compound & system & method & reacting Mo-Cl distance at the transition state [Å] & reacting Mo-W distance at the transition state [Å] & reacting Cl-W distance at the transition state [Å] \\
\hline
clean (110) surface of tungsten & reaction MoO2Cl2 → MoO2Cl* + Cl* at a full inhibitor layer of aniline (bound by aniline → C6H6N* + ½ H2; 2.7 per nm²), less one molecule per cell,, 1.48 nm² cell & r²SCAN+rVV10 & 3.34 & 2.84 & 2.62 \\